Simulation summary

HSE06 run on Sr4In2N [I4_1/amd, no. 141], hafnium-on-strontium substitution (13-fold site), 1 in 16 finished: DOS within ~0.4 eV of E_F = 0.261 states/eV per atom
HSE06 run on Rb2NaHgF6 [Fm-3m] (remark: doubtful: the cells may differ in a second way, such as a distortion that only some of them made, so their differences needn't come from the stated change) finished: DOS within ~0.4 eV of E_F = 0.491 states/eV per atom